Q: What does DFT-r2SCAN give for tetragonal Mg$_{5}$Ag$_{3}$(4 1 1) (I4/mcm)?
A: The electron work function is 3.85 eV.

Task: estimate the DFT-r2SCAN result for orthorhombic TaCo$_{2}$B$_{4}$(1 1 0) (Immm) (ISPIN = 1).
Answer: electron work function 4.73 eV